The reaction O-[C3H9Si]* + HfCp2Cl2 → O-Hf(C5H5)2Cl* + [C3H9Si]Cl (HfCp2Cl2 = dichlorobis(cyclopentadienyl)hafnium) at a full inhibitor layer of (dimethylamino)trimethylsilane (bound by SiMe3(NMe2) + H* → SiC3H9* + C2H7N; 2.5 per nm²) on amorphous HfO2 with 6.7 OH per nm² (1.19 nm² cell, gas at 10 Pa) was studied in transition-state theory on ωB97M-V//r2SCAN+rVV10 (remark: not checked against measurements; a higher saddle may lie on the way; an unconfirmed saddle; one patch of a glass that a learned potential made; with estimated vibrations), where its log10 of the net rate per site in s⁻¹ at 150 °C, ignoring competing reactions equals -29.9, its log10 of the net rate per site in s⁻¹ at 250 °C, ignoring competing reactions equals -24.3 and its log10 of the net rate per site in s⁻¹ at 350 °C, ignoring competing reactions equals -20.4. Within DFT (LDA), P42/nmc-phase HfO2 whose cation sites are 3.12% Sr and whose O sites are 1.56% vacant, the vacancies compensating the dopant (epitaxially strained to the (111) plane of the polar phase at -3% biaxial strain, in its own lowest-energy orientation, single Hf31SrO63 SQS) (remark: not checked against measurements; the tetragonal cell is distorted, and is tetragonal only on average) is found to have a short lattice constant of the pseudocubic cell of 5.045 Å, an intermediate pseudocubic lattice parameter of 5.052 Å and a longest pseudocubic axis of 5.147 Å. Within ωB97M-V/SMD//B3LYP-D4, the transition state in the aqueous cleavage of the W-O bond of WO2(OH)-OWO2OH (a cluster model of WO3) by OH⁻ (1 further explicit water, etchant at 1 mol/L, hydrolysis; at this point: W-O breaks) is found to have a bond order (Wiberg) of the W–O linkage to the departing fragment of 0.06, a central W atomic charge (IAO) of 2.13 e and an IAO charge q(O) of the leaving atom of -0.84 e. A Ga atom (bonded to 4 O; 3.80 Å from the defect) at interstitial H (charge +1; as a hydroxyl; nearest metals In at 2.6 Å, In at 2.8 Å, In at 2.9 Å, In at 3.0 Å and Ga at 3.1 Å) in a-InGaZnO (In:Ga:Zn = 2:2:1) was studied in DFT (r2SCAN) (remark: not checked against measurements; a learned potential made the glass; without the cell's charged background, about 0.2 eV higher per unit of positive charge; with the core hole its sign may differ), where its initial-state Ga 1s core-level binding energy shift relative to the Ga average in the defect-free film equals 0.37 eV and its initial-state Ga 1s core-level binding energy shift relative to the same atom in the defect-free structure equals 0.07 eV. A Si atom (in C6H18N3Si; bonded to 3 N, and to Ni of the surface) of reacted SiH(NMe2)3 (split into C6H18N3Si (on Al and Ni) and H (on Ni)) on bare NiAl(110) surface (at a coverage of 1.08/nm²) was studied in r2SCAN on r2SCAN+rVV10 geometries (remark: other products may be lower), where its ground-state Bader charge of Si equals 2.20 e, its Bader atomic charge q(Si) in the core-hole final state, hole charge counted equals 1.64 e and its adsorbate Bader electron gain in the core-hole state (overstates charge transfer) equals 1.04. Within DFT (r2SCAN), O-deficient, Sr-doped monoclinic Hf0.5Zr0.5O2 (P21/c), 3.12% of cation sites holding Sr and 1.56% of O sites empty for charge neutrality (epitaxially strained to the (001) plane of the polar phase at -2% biaxial strain, in its own lowest-energy orientation, single Zr16Hf15SrO63 SQS) (remark: not checked against measurements) is found to have a tr(ε^S)/3 (static, relative) of 18.1, a static relative permittivity perpendicular to the film plane, strain held fixed, long axis along the normal and twofold axis lying in the plane of 15.7, a mean high-frequency relative permittivity of 4.69, a smallest principal static relative permittivity, strain-clamped of 15.3, a middle eigenvalue of the static dielectric tensor at fixed strain of 19.3 and a highest principal component of the static clamped-strain permittivity of 19.8. Within r2SCAN-D4//ωB97X-D3(BJ), the gas-phase dissociative ionization e⁻ + Ni(CO)(CNMe) → Ni(CO)⁺ + CNMe + 2 e⁻ (CNMe: methyl isocyanide) (remark: not checked against measurements) is found to have a 0 K thermochemical threshold energy of 10.39 eV. a free pair of neutral cadmium and xenon atoms (lowest potential curve found, separated-atom asymptote set to zero) was studied in scalar-relativistic PBE0 (remark: not checked against measurements), where its potential energy of interaction with the atoms 1.4 Å apart equals 57.76 eV, its potential energy of interaction with the atoms 1.5 Å apart equals 40.09 eV, its potential energy of interaction with the atoms 1.6 Å apart equals 28.19 eV, its potential energy of interaction with the atoms 1.8 Å apart equals 14.38 eV, its potential energy of interaction with the atoms 2 Å apart equals 7.612 eV and its potential energy of interaction with the atoms 2.2 Å apart equals 4.177 eV. the gas-phase dissociative electron attachment e⁻ + TaMeCl → TaMe⁻ + Cl was studied in B2GP-PLYP-D3(BJ)//ωB97X-D3(BJ) (remark: not checked against measurements; a ground state's spin is unsure), where its 0 K thermochemical threshold energy equals 4.35 eV. A free-standing 0.86 nm diameter [111] nanowire of Mo in Im-3m (10 atoms per repeat, 300 K, current along the wire) was studied in PBEsol + non-self-consistent spin-orbit coupling on rescaled r2SCAN geometries (remark: not checked against measurements; functionals differ widely on its moments; the k-mesh may miscount a channel), where its Sharvin conductance equals 11.1 G₀, its ballistic electrical conductance divided by cross-section area equals 1.52 ×10¹⁵ S/m², its ballistic conductance per unit area normalised by its bulk value equals 1.19 and its conductivity ratio σ/σ_bulk assuming equal, constant relaxation times equals 0.672. SiH2Cl2 adsorbed on amorphous InGaZnO4 with 6.9 OH per nm² (coverage 0.86 per nm², intact) was studied in ωB97M-V//r2SCAN+rVV10 (remark: not checked against measurements; one small patch, and a learned potential made the glass; the surface is metastable, as it has a lower form; at best metastable, as a reacted form is lower in r2SCAN+rVV10), where its binding energy to the surface (negative if bound) equals -1.08 eV. Within HSE06-D3(BJ)//r2SCAN+rVV10, the reaction O-H* + GaCl3 → O-GaCl2* + HCl on amorphous SiO2 with 4.1 OH per nm² (1.45 nm² cell) (remark: not checked against measurements; one patch of a glass that a learned potential made; the reference surface relaxed to a lower form; the slab has a lower form) is found to have an energy change of reaction from isolated reactants to adsorbed products of -0.50 eV, a ΔEr for non-interacting reactants going to non-interacting products of -0.16 eV and a ΔE_des (gaseous product) of 0.34 eV. Within ωB97X-D3(BJ), the gas-phase abstraction reaction of MoO2I2 with SiCl3 to give MoO2I and SiCl3I is found to have a distance between the Mo and I atoms of the reacting bond in the first reactant of 2.57 Å, a Mayer's bond order for the reacting molybdenum-iodine bond in the first-listed reactant of 1.12 and a Hirshfeld charge of Mo in the first reactant of 0.75 e. Within B2GP-PLYP-D3(BJ)//ωB97X-D3(BJ), the reaction SF6(g) + e⁻ → SF5⁻(g) + F(g) (remark: not checked against measurements) is found to have a 0 K thermochemical threshold energy of 0.20 eV. Within r2SCAN+rVV10, a surface Rh atom (bonded to 9 Rh, and to Br of the adsorbate; level with the adsorbate-free surface's top heavy atom; one of 8 alike) beside reacted SiBr4 (split into BrSi (on Rh) and 3 × Br (on Rh)) on bare Rh(111) (coverage 1.01 per nm²) (remark: other products may be lower) is found to have a smallest bond length d(Rh–Rh) of 2.64 Å, a max. Rh-Rh bond distance of 2.70 Å and a distance from surface Rh to the bonded Br atom of the adsorbate of 2.54 Å. Fe_Ti–V_O at the 180° (100) DW in t-PbTiO3 (with a and b clamped to SrTiO3, charge +1, defect at (0.5, 0.5, 0.5) and (0.5, 0.5, 0) of the non-polar parent's cell, one defect per 65 Å² of wall) was studied in HSE06 on r2SCAN+rVV10 geometries (remark: not checked against measurements; the defect partly reverses its neighbours; uncorrected for its images' field, which can attract the wall), where its Eb to the domain wall (positive if attractive) equals 0.214 eV and its abs(E_domain 1 − E_domain 2) of the defect equals 0.113 eV.